KNbSe2 in P63/mmc, hexagonal by r²SCAN+rVV10 → formation energy per atom -1.20 eV atom⁻¹
CuNi2O3 in C2/m by r²SCAN+U+rVV10 → formation energy per atom -1.08 eV atom⁻¹